Simulation summary

DFT-HSE06 gives Sc2Te (I4/mmm, no. 139) a max abs(m) in Sc atomic spheres of 0.46 μ_B.
DFT-HSE06 predicts that PaHTeBr (R3m, no. 160) has a max abs(m) in Pa atomic spheres of 0.78 μ_B.
DFT-r2SCAN gives Ca2BiTaO6 (P2_1/m, no. 11) a magnitude of the Ta quadrupole coupling constant of 2605 MHz and a frequency of the uppermost Ta NQR line of 558 MHz.
DFT-r2SCAN gives YNi4Ag (F-43m, no. 216) a formation energy per atom of -0.24 eV atom⁻¹.